CaMnIrGe2 [I-4m2], (100) surface, 8.0 Å film by DFT (r2SCAN) => surface energy γ 1.35 J/m^2
TiTa2Nb2 [C2/m], (100) surface, 13.4 Å film by r²SCAN+SOC => surface energy γ 2.86 J/m^2
MgZr4Zn [No. 123], (110) slab, d_slab = 4.4 Å by hybrid DFT (HSE06) (remark: doubtful: it includes the strain energy of another functional's geometry) => surface energy γ 1.51 J/m^2
MgVO3 [Cmcm], (010) surface, 10.1 Å film by HSE12s (remark: doubtful: it includes the strain energy of another functional's geometry) => surface energy γ 0.84 J/m^2
A-type Tb2O3, (0001) slab, d_slab = 17.3 Å by DFT (r2SCAN) (remark: doubtful: the cell isn't fully relaxed) => surface energy γ 2.13 J/m^2
Pd3Au4 [No. 71], (010) slab, d_slab = 9.8 Å by r²SCAN+SOC (remark: doubtful: it includes the strain energy of another functional's geometry) => surface energy γ 1.52 J/m^2
K2PbSeTe [P21/m], (010) surface, 6.8 Å film by hybrid DFT (HSE06) => surface energy γ 0.21 J/m^2
HfNb2Sn [No. 11], (100) slab, d_slab = 12.7 Å by DFT (r2SCAN) => surface energy γ 2.19 J/m^2
TiVGe [No. 129], (100) slab, d_slab = 10.6 Å by MACE-MPA-0 (machine-learned potential) => surface energy γ 2.17 J/m^2
Zr2Zn3 [P4/mbm], (100) surface, 9.7 Å film by hybrid DFT (HSE06) (remark: doubtful: it includes the strain energy of another functional's geometry) => surface energy γ 1.84 J/m^2
BaZnGe3 [No. 107], (100) slab, d_slab = 4.7 Å by BLYP (remark: doubtful: it includes the strain energy of another functional's geometry) => surface energy γ 0.27 J/m^2
Ga2Te5 [No. 87], (101) slab, d_slab = 10.3 Å by DFT (PBEsol) => surface energy γ 0.34 J/m^2
IrCo2Al4 [No. 166], (0001) slab, d_slab = 12.9 Å by HSE12s (remark: doubtful: it includes the strain energy of another functional's geometry) => surface energy γ 1.96 J/m^2
Sc5SnTe5 [No. 12], (100) slab, d_slab = 18.4 Å by vdW-DF-C09 (remark: doubtful: it includes the strain energy of another functional's geometry) => surface energy γ 1.26 J/m^2
TaAgS2 [P63/mmc], (10-10) surface, 11.4 Å film by DFT (PBEsol) => surface energy γ 1.11 J/m^2
CeRuSn [No. 12], (001) slab, d_slab = 14.4 Å by r²SCAN+rVV10 => surface energy γ 1.45 J/m^2
Ni3Ge2 [No. 166], (0001) slab, d_slab = 12.2 Å by DFT (PBEsol) => surface energy γ 1.55 J/m^2
Ti4AuInC2 [No. 187], (11-20) slab, d_slab = 4.6 Å by PET-OMat-S (machine-learned potential) => surface energy γ 2.00 J/m^2
SrPdNiGa5 [Imm2], (010) surface, 10.7 Å film by DFT (PBEsol) => surface energy γ 1.19 J/m^2
Nb8Co [I4/mmm], (100) surface, 14.4 Å film by DFT (r2SCAN) (remark: doubtful: the cells may be in different spin or electronic states, so their differences needn't come from the stated change) => surface energy γ 2.45 J/m^2
GaAl3N2P2 [No. 8], (010) slab, d_slab = 6.9 Å by DFT (PBEsol) => surface energy γ 0.46 J/m^2
Pt5Cu4 [No. 139], (100) slab, d_slab = 4.0 Å by DFT (LDA) (remark: doubtful: it includes the strain energy of another functional's geometry) => surface energy γ 2.46 J/m^2
Ru2PtCuAl2 [No. 123], (110) slab, d_slab = 4.3 Å by r²SCAN+rVV10+SOC (remark: doubtful: it includes the strain energy of another functional's geometry) => surface energy γ 2.19 J/m^2
YFeSi [No. 129], (100) slab, d_slab = 6.0 Å by DFT (r2SCAN) (remark: doubtful) => surface energy γ 1.51 J/m^2
La2NSeF [No. 12], (110) slab, d_slab = 7.6 Å by DFT (LDA) (remark: doubtful: it includes the strain energy of another functional's geometry) => surface energy γ 1.23 J/m^2
Nb8Sn [I4/mmm], (100) surface, 9.8 Å film by MACE-MPA-0 (machine-learned potential) => surface energy γ 2.28 J/m^2
CaCuPtGe2 [I-4m2], (100) surface, 4.2 Å film by DFT (PBEsol) => surface energy γ 0.98 J/m^2
V3Cr2Ru [No. 123], (101) slab, d_slab = 5.5 Å by hybrid DFT (HSE06) (remark: doubtful: it includes the strain energy of another functional's geometry) => surface energy γ 3.55 J/m^2
Pt2Cu [No. 63], (010) slab, d_slab = 11.5 Å by MEAM (force field) => surface energy γ 2.02 J/m^2
Ba2Ca3Ag2 [No. 12], (110) slab, d_slab = 8.4 Å by rev-vdW-DF2 (remark: doubtful: it includes the strain energy of another functional's geometry) => surface energy γ 0.55 J/m^2
PtCu6 [No. 139], (101) slab, d_slab = 8.0 Å by HISS (remark: doubtful: it includes the strain energy of another functional's geometry) => surface energy γ 1.66 J/m^2
RuRh8 [I4/mmm], (100) surface, 16.0 Å film by DFT (PBEsol) => surface energy γ 2.89 J/m^2